Calculated properties

Mo(CH3NCH2)(N(CH3)2)3 adsorbed on Si-terminated Mo5Si3(110) by rev-vdW-DF2 → longest C–H bond in the adsorbed species 1.17 Å, longest Mo–N bond in the adsorbed species 2.46 Å, longest C–N bond in the adsorbed species 1.48 Å